First-principles data

Compound  Symmetry  System  Theory  Remark  Result
hydroxylated monoclinic HfO2(-111), with 2.3 terminal OH and 2.3 bridging OH per nm²  -  Hf atom (in C4H12HfN2; bonded to 2 N, and to 4 O of the surface) of the adsorbed product of the step O-H* + O-Hf(NMe2)3* → (O)2Hf(NMe2)2* + HNMe2 (earlier: Hf(NMe2)4 binds at O-H and loses NMe2 as HNMe2), coverage 0.76 per nm²  r2SCAN ΔSCF on r2SCAN+rVV10 geometries  not checked against measurements; the product may have lower forms; less sure for a transition metal in a compound  core-level Hf 4f7/2 binding-energy shift (relative to Hf bonded to 4 N in gaseous Hf(NMe2)4) 0.14 eV; initial-state part of the Hf 4f7/2 shift (relative to Hf bonded to 4 N in gaseous Hf(NMe2)4) 0.95 eV; final-state (screening) part of the Hf 4f7/2 shift (relative to Hf bonded to 4 N in gaseous Hf(NMe2)4) -0.81 eV
SiH2OH surface species on an MoSi2(112) slab (tetragonal, Si-terminated)  -  -  rev-vdW-DF2  -  shortest bond from adsorbate O to surface Si 1.82 Å; shortest bond from adsorbate Si to surface Mo 2.51 Å; shortest bond from adsorbate Si to surface Si 2.65 Å; O-H bond length within the adsorbate 0.98 Å; O-Si bond length within the adsorbate 1.89 Å; Si-H bond length within the adsorbate 1.50 Å
β-Si3N4(0001) with 6.0 NH2 and 6.0 NH per nm²  -  band of the antisymmetric N-H stretch of weakly hydrogen-bonded NH2 bonded to Si (5 modes per cell) at the reacting site after the step N-H* + MoCl5 → N-MoCl4* + HCl, 1.5 nm² cell  r2SCAN+rVV10  such values missed their lab check in r2SCAN+rVV10; the product may have lower forms; rough for a hydrogen-bonded group  anharmonic wavenumber (Morse estimate) 3442 cm-1
cubic Y2O3  -  Y-site Ni, energetically preferred configuration in each charge state  r2SCAN  not checked against measurements  relaxation volume (charge +1, Fermi level at the valence band top) -18.7 Å³; relaxation volume (charge +1, Fermi level at the conduction band bottom) -14.3 Å³; slope of the formation energy with tensile biaxial strain in the (001) plane (charge +1, Fermi level at the valence band top) 173 meV/%; slope of the formation energy with tensile strain under uniaxial stress along [110] (charge +1, Fermi level at the valence band top, minimum over orientations) 57 meV/%; slope of the formation energy with tensile strain under uniaxial stress along [110] (charge +1, Fermi level at the valence band top, maximum over orientations) 82 meV/%
gaseous SnH3Br  -  name: bromotrihydridotin  ωB97M-V without VV10//ωB97X-D3(BJ)  not checked against measurements  mean static electronic polarizability 9.37 Å³
ion-pair process e⁻ + MoCl(CO)2 → [MoCl(CO)]⁻ + [CO]⁺ + e⁻ (gas phase)  -  -  B2GP-PLYP-D3(BJ)//ωB97X-D3(BJ)  not checked against measurements; a ground state's spin is unsure  thermochemical threshold energy at 0 K 14.16 eV
free-standing Hf0.5Zr0.5O2 slab (parent phase: polar orthorhombic Pca21, orientation: (001), cation layers: 5)  -  polar axis: c, ordering: alternate Hf and Zr planes, adsorbates: none, face labels: by as-cut polarization  r2SCAN+rVV10  not checked against measurements; the film left that phase as it relaxed, and what it became depends on the search  mean bond length of O bound to 2 cations (at the polarization's positive face) 2.03 Å; mean Bader charge of O bound to 2 cations (at the polarization's positive face) -1.27 e; mean bond length of O bound to 3 cations (at the polarization's positive face) 2.07 Å; mean Bader charge of O bound to 3 cations (at the polarization's positive face) -1.30 e; mean bond length of O bound to 4 cations (at the polarization's positive face) 2.25 Å; mean Bader charge of O bound to 4 cations (at the polarization's positive face) -1.36 e
wurtzite GaN doped with Ge (18.8% of cation sites), charge-compensated by cation vacancies (6.25% of cation sites)  -  zero pressure, single Ga36Ge9N48 SQS realization, lowest switching path found with all atoms free to move independently, 48 f.u.  LDA  not checked against measurements  switching barrier 94.6 meV per formula unit
LuPtAl  Pnma  r2SCAN-relaxed structure, b < a < c  r2SCAN + Boltzmann transport with a constant mean free path  this method missed its lab check; the mean Hall coefficient's sign depends on the scattering that is assumed; the bands' parts of the mean Hall coefficient nearly cancel, so unequal scattering could change even its sign  ordinary weak-field Hall coefficient at 295 K (negative if electron-like) (field along a) -1.37 ×10⁻¹⁰ m³/C; ordinary weak-field Hall coefficient at 295 K (negative if electron-like) (field along b) -1.17 ×10⁻¹⁰ m³/C; ordinary weak-field Hall coefficient at 295 K (negative if electron-like) (field along c) 1.82 ×10⁻¹⁰ m³/C; ordinary weak-field Hall coefficient at 295 K (negative if electron-like) (averaged over directions) -0.242 ×10⁻¹⁰ m³/C
organosilicate glass (SiCOH) with one methyl group to each Si (modelled as Si22C22O33H66)  -  reaction Si-CH3 + H2O → Si-OH + CH4 of one molecule with one Si-CH3 bond, at one 1.84 Å bond picked as typical, with the attacked Si bonded to 3 O and 1 C, and the leaving C to 3 H and 1 Si at angles of 109°, 111° and 113° to the bond, with the molecule beside it, before it reacts  r2SCAN+rVV10  the glass is a bond-switching model  distance from the attacked Si to the leaving C 1.84 Å; distance from the attacked Si to the molecule's O 3.59 Å; distance from the molecule's O to the transferred H 0.97 Å; distance from the leaving C to the transferred H 3.47 Å
gas-phase reaction SiH3CH3 → CH4 + SiH2  -  -  PBE0-D3(BJ)  -  magnitude of the transition state's imaginary frequency 1224 cm-1; Si-C distance in the transition state (breaking bond) 2.243 Å; Si-H distance in the transition state (breaking bond) 1.511 Å; C-H distance in the transition state (forming bond) 1.517 Å
distorted form of the adsorbate-free c-TaN(100) surface  -  surface Ta atom (bonded to 5 N, and to C of the adsorbate; 0.6 Å below the adsorbate-free surface's top heavy atom) beside intact adsorbed pyridine, adsorbate coverage of 0.65 per nm²  r2SCAN ΔSCF on r2SCAN+rVV10 geometries  its lab check passed, but had no case like this; the thin slab distorts; the surface is metastable, as it has a lower form; the slab is probably too thin, so it may be 0.4 eV off; its calibration, in a metal, may not carry over  core-level Ta 4f7/2 binding energy (from the Fermi level, calibrated to one measured line) 23.90 eV